Calculated properties

We ran BEEF-vdW on Ni3Ti4 (space group P6/mmm) and found that its formation energy is -0.32 eV per atom.
When Mn2SrTe3 (space group P-3m1) is calculated with PET-OMat-S (machine-learned potential) (remark: not the ground state; without LO-TO splitting), the highest zone-center phonon is 155 cm⁻¹.